reaction Rh(cod)(Cp)* → Rh(cod)* + (Cp)* on Rh(111) precovered with 5.1 H per nm², 1.57 nm² cell, cod: 1,5-cyclooctadiene by RPBE//rev-vdW-DF2 (remark: the path may rise further; any barrier to entering the layer is left out; only an estimate, as no saddle converged) → E_TS relative to the gas-phase reactant 1.20 eV